Within PBEsol, AgGaS2 [P3m1] (-3% uniaxial strain along [11-20]) (remark: doubtful) is found to have a hole mass (harmonic mean over directions) of 0.534 m_e.
CrRh<sub>3</sub> [Pm-3m] was studied in mBEEF, where its density of states within about 0.2 eV of the Fermi level equals 0.921 states/eV per atom, its mean Fermi velocity equals 5.164 10⁵ m/s, its spin polarisation near the Fermi level equals 22.85 % and its largest spin moment on one atom equals 2.835 μB.
GaSF [Amm2] was studied in HSE06+BSE, where its binding energy of the lowest direct exciton equals 0.692 eV, its energy of the lowest bright exciton equals 3.322 eV and its refractive index at 589 nm with excitons equals 2.185.
PbGe<sub>3</sub>Te<sub>4</sub> [R-3m] was studied in PBEsol, where its energy of formation equals -0.1 eV per atom.
Rb3KIn4P4H4 [R3m] was studied in HSE06, where its calculated band gap equals 2.1 eV.
IrB2 [Pmmn] was studied in PET-OMat-S (machine-learned potential) (remark: without LO-TO splitting), where its top optical phonon equals 730 cm⁻¹.
La2Fe17 [R-3m] was studied in PBEsol, where its net moment equals 1.6 μB per atom.
GdAg<sub>3</sub>Cl<sub>6</sub> [R-3] was studied in PBE+U, where its lattice constant a equals 6.994 Å and its lattice constant c equals 18.70 Å.